{"compound": "GaPdZr", "space_group": "P-6m2", "system": "at the lattice parameters of NbPdGa", "method": "hybrid DFT (HSE06)", "mean Fermi velocity [10⁵ m/s]": 5.988}
{"compound": "PtIr3Mo2W2", "space_group": "Cmm2", "method": "optB88-vdW", "volume [Å³ per atom]": 15.2}
{"compound": "SrAuAs", "space_group": "P63/mmc", "method": "DFT (r2SCAN)", "volume [Å³ per atom]": 24.8}
{"compound": "TaLa3O7", "space_group": "C2221", "method": "DFT-PBEsol", "static permittivity": 47.2}
{"compound": "beta-As2Te3", "space_group": "R-3m", "system": "ε_[0001] = -4.5%, uniaxial", "method": "HSE06+D3(BJ)", "energy relative to the unstrained cell [meV/atom]": 10.48, "uniaxial stress, positive in tension [GPa]": -2.698}
{"compound": "Cu5Au3", "space_group": "Cmmm", "system": "ε_biax = -2.4% in the (001) plane", "method": "EAM (force field)", "volume [Å³ per atom]": 13.4}
{"compound": "Al6RuNiRh4", "space_group": "I4/mmm", "method": "DFT (LDA)", "energy of formation [eV per atom]": -0.98}
{"compound": "SnAuSb", "space_group": "F-43m", "method": "RPA@r²SCAN", "energy of formation [eV per atom]": 0.05}
{"compound": "ZrPt2SSe5", "space_group": "P3m1", "method": "optB88-vdW", "remark": "without LO-TO splitting", "top optical phonon [cm⁻¹]": 303}
{"compound": "AgVZr", "space_group": "P4/nmm", "system": "external pressure of 5 GPa", "method": "DFT-PBEsol", "density of states within about 0.2 eV of the Fermi level [states/eV per atom]": 0.770}
{"compound": "anhydrite (CaSO4)", "space_group": "Cmcm", "method": "PET-MAD-S 1.6 (machine-learned potential)", "mean lattice thermal conductivity at 300 K [W/(m K)]": 4.765, "mean lattice thermal conductivity at 300 K with a single isotope of each element [W/(m K)]": 4.799, "experimental value": "thermal conductivity 4.76 W/(m K) (anhydrite, polycrystal, 298 K, mineral aggregate, average over orientations)"}
{"compound": "L12-ordered PtFe3", "system": "ε_biax = +2.4% in the (110) plane", "method": "PBEsol+DMFT", "calculated band gap [eV]": 0.00}
{"compound": "Zn3CdSe3Te", "space_group": "Pmm2", "system": "ε_[010] = +2.4%, uniaxial", "method": "Stillinger-Weber (force field)", "energy relative to the unstrained cell [meV/atom]": 3.867, "uniaxial stress, positive in tension [GPa]": 1.994}
{"compound": "SrSbO2Cl", "space_group": "Cmcm", "method": "GAM", "volume [Å³ per atom]": 20.1}
{"compound": "Al4GaP2As3", "space_group": "I-4m2", "system": "ε_[110] = -1.5%, uniaxial", "method": "DFT-PBEsol", "calculated smallest direct gap [eV]": 1.421}
{"compound": "ZnHgCd2Te4", "space_group": "R3m", "method": "PET-MAD-S 1.6 (machine-learned potential)", "elastic constant C44 [GPa]": 11.55, "Poisson's ratio (Hill average)": 0.344, "longitudinal speed of sound in a polycrystal [km/s]": 3.077, "transverse speed of sound in a polycrystal [km/s]": 1.499, "elastic Debye temperature [K]": 155.4}